## WSSe, free-standing 2D crystal, -2% equibiaxial in-plane strain
r2SCAN+SOC results
ΔE vs. the undeformed cell: 13.82 meV/atom
mean in-plane 2D stress (positive = tensile): -3.752 N/m

## rhombohedral GeSi₃ (space group R3m), +1% equibiaxial strain in (0001)
r²SCAN results
ΔE vs. the undeformed cell: 2.796 meV/atom
average in-plane stress (σxx + σyy)/2 (tensile > 0): 2.126 GPa

## orthorhombic GeSi₃O₈ (space group Cmmm), +2.25% [010]/[001] shear strain
SevenNet-l3i5+D3(BJ) (machine-learned potential) results
ΔE vs. the undeformed cell: 2.246 meV/atom
τ_shear: 3.880 GPa

## PdAuSn4Sb4 (space group C222), +2.4% uniaxial strain along [010]
MACE-MPA-0 (machine-learned potential) results
ΔE vs. the undeformed cell: 2.151 meV/atom
tension-positive uniaxial stress: 1.094 GPa

## trigonal InGaAlAs₃ (space group P3m1), uniaxial strain ε = +1.5% along [11-20]
SevenNet-0 (machine-learned potential) results
ΔE vs. the undeformed cell: 1.119 meV/atom
tension-positive uniaxial stress: 0.930 GPa

## face-centered cubic Cu, -0.8% equibiaxial strain in (001)
GFN1-xTB (tight binding) results
ΔE vs. the undeformed cell: 0.228 meV/atom
average in-plane stress (σxx + σyy)/2 (tensile > 0): -0.350 GPa

## orthorhombic HfZr₃O₈ (space group Amm2), -1.5% equibiaxial strain in (001)
PET-MAD-S 1.6 (machine-learned potential) results
ΔE vs. the undeformed cell: 9.286 meV/atom
average in-plane stress (σxx + σyy)/2 (tensile > 0): -9.001 GPa

## Al4P3As (space group R3m), +1% uniaxial strain along [11-20]
GFN1-xTB (tight binding) results
ΔE vs. the undeformed cell: 0.625 meV/atom
tension-positive uniaxial stress: 0.925 GPa

## GeSiO4 (space group C2), -4.5% uniaxial strain along [001]
GGA-PBEsol results
ΔE vs. the undeformed cell: 5.589 meV/atom
tension-positive uniaxial stress: -2.404 GPa

## monoclinic InGa₂N₃ (space group Cm), biaxially strained by -3% in the (001) plane, cell otherwise fixed
PET-OMAD-S (machine-learned potential) results
ΔE vs. the undeformed cell: 28.12 meV/atom
average in-plane stress (σxx + σyy)/2 (tensile > 0): -12.64 GPa

## 3R-ScCuO₂, +2.25% [11-20]/[1-100] shear strain
rigid-ion Morse (force field) results
ΔE vs. the undeformed cell: 1.580 meV/atom
τ_shear: 1.768 GPa

## tetragonal K₃Cl₂Br (space group I4/mmm), uniaxial strain ε = +2% along [110]
GGA-PBEsol results
ΔE vs. the undeformed cell: 1.292 meV/atom
tension-positive uniaxial stress: 0.678 GPa

## orthorhombic Cd₃SeTe₂ (space group Imm2), +0.75% equibiaxial strain in (001)
PET-OMat-S+D3(BJ) (machine-learned potential) results
ΔE vs. the undeformed cell: 0.419 meV/atom
average in-plane stress (σxx + σyy)/2 (tensile > 0): 0.269 GPa

## orthorhombic SiGe (space group Imm2), biaxially strained by -1.5% in the (001) plane, cell otherwise fixed
GGA-PBE results
ΔE vs. the undeformed cell: 5.720 meV/atom
average in-plane stress (σxx + σyy)/2 (tensile > 0): -2.682 GPa

## Mg2TiSiO6 (space group R3), +2% uniaxial strain along [0001]
rigid-ion Morse (force field) results
ΔE vs. the undeformed cell: 3.246 meV/atom
tension-positive uniaxial stress: 5.266 GPa

## monoclinic HfTi₃N₄ (space group C2/m), biaxially strained by -3% in the (100) plane, cell otherwise fixed
PET-OMAD-S (machine-learned potential) results
ΔE vs. the undeformed cell: 33.76 meV/atom
average in-plane stress (σxx + σyy)/2 (tensile > 0): -20.00 GPa

## ZrAl3-type Pd₃Tl (space group I4/mmm), biaxially strained by +1.5% in the (110) plane, cell otherwise fixed
GGA-PBEsol results
ΔE vs. the undeformed cell: 7.689 meV/atom
average in-plane stress (σxx + σyy)/2 (tensile > 0): 4.940 GPa

## rhombohedral Hf₈C₅ (space group R-3m), biaxially strained by +2% in the (0001) plane, cell otherwise fixed
SevenNet-0 (machine-learned potential) results
ΔE vs. the undeformed cell: 15.26 meV/atom
average in-plane stress (σxx + σyy)/2 (tensile > 0): 7.617 GPa

## TiIr3O8 (space group Cmmm), -1% uniaxial strain along [001]
GGA-PBEsol results
ΔE vs. the undeformed cell: 1.152 meV/atom
tension-positive uniaxial stress: -3.394 GPa

## orthorhombic Pd₂GeSi (space group Pmn2₁), -2% equibiaxial strain in (010)
PET-OMAD-S (machine-learned potential) results
ΔE vs. the undeformed cell: 6.792 meV/atom
average in-plane stress (σxx + σyy)/2 (tensile > 0): -3.713 GPa

## orthorhombic CdZnSnO₄ (space group Pmma), uniaxial strain ε = -1.5% along [001]
SevenNet-l3i5 (machine-learned potential) results
ΔE vs. the undeformed cell: 1.025 meV/atom
tension-positive uniaxial stress: -1.613 GPa

## cubic BaTiO₃ (space group Pm-3m), +1.2% equibiaxial strain in (111)
rSCAN results
ΔE vs. the undeformed cell: 4.343 meV/atom
average in-plane stress (σxx + σyy)/2 (tensile > 0): 4.712 GPa

## InAlO3 (space group R32), +0.8% biaxial strain in the (11-20) plane
GGA-PBEsol results
ΔE vs. the undeformed cell: 1.259 meV/atom
average in-plane stress (σxx + σyy)/2 (tensile > 0): 2.570 GPa

## NaNO2 (space group Imm2), +1.6% uniaxial strain along [010]
GGA-PBEsol results
ΔE vs. the undeformed cell: 0.442 meV/atom
tension-positive uniaxial stress: 0.819 GPa

## cubic Mn₃GaN (space group Pm-3m), +1.6% equibiaxial strain in (001)
PET-OMat-S (machine-learned potential) results
ΔE vs. the undeformed cell: 3.938 meV/atom
average in-plane stress (σxx + σyy)/2 (tensile > 0): 3.265 GPa

## monoclinic Sn₃Ge₃N₈ (space group Pm), +1% equibiaxial strain in (001)
PET-MAD-S 1.6 (machine-learned potential) results
ΔE vs. the undeformed cell: 1.811 meV/atom
average in-plane stress (σxx + σyy)/2 (tensile > 0): 2.039 GPa

## rhombohedral TaWMoN₃ (space group R3), +3% equibiaxial strain in (0001)
PET-MAD-S 1.6 (machine-learned potential) results
ΔE vs. the undeformed cell: 32.10 meV/atom
average in-plane stress (σxx + σyy)/2 (tensile > 0): 16.29 GPa

## monoclinic InGa₅N₆ (space group Cm), uniaxial strain ε = +3% along [100]
MACE-MPA-0 (machine-learned potential) results
ΔE vs. the undeformed cell: 7.732 meV/atom
tension-positive uniaxial stress: 6.692 GPa

## monoclinic AgSbS₂ (space group C2/c), uniaxial strain ε = -1.5% along [001]
GGA-PBE results
ΔE vs. the undeformed cell: 0.584 meV/atom
tension-positive uniaxial stress: -0.500 GPa

## tetragonal SnF₂ (space group P4₁2₁2), biaxially strained by +2% in the (110) plane, cell otherwise fixed
rev-vdW-DF2 results
remark: doubtful: it includes the strain energy of another functional's geometry
ΔE vs. the undeformed cell: 7.880 meV/atom

## orthorhombic Mn₃FePd₃Ni (space group Imm2), uniaxial strain ε = +1.5% along [100]
PET-OMat-S (machine-learned potential) results
remark: not the ground state
ΔE vs. the undeformed cell: 0.841 meV/atom
tension-positive uniaxial stress: 1.295 GPa

## monoclinic Hf₃ZrN₄ (space group C2/m), biaxially strained by -3% in the (010) plane, cell otherwise fixed
MACE-MPA-0 (machine-learned potential) results
ΔE vs. the undeformed cell: 46.58 meV/atom
average in-plane stress (σxx + σyy)/2 (tensile > 0): -23.12 GPa